Q: What does ωB97X-D3(BJ) give for the product complex of the gas-phase reaction Mo(N(CH3)2)4 + cyclo[NHSiH2NHSiH2] → Mo(cyclo[NSiH2NHSiH2])(N(CH3)2)3 + HN(CH3)2 (singlet; second reactant: a molecular model of a silazane ring of two Si; surface modeled: silicon nitride)?
A: The interatomic distance R(Mo-N) for the bond cleaved during the reaction is 3.40 Å, the Mo–N Mayer BO (bond cleaved in the reaction) is 0.00, the interatomic distance R(H-N) for the bond cleaved during the reaction is 2.71 Å, the H–N Mayer BO (bond cleaved in the reaction) is 0.00, the Mo–N distance (bond formed in the reaction) is 1.95 Å and the Mo–N Mayer BO (bond made in the reaction) is 0.94.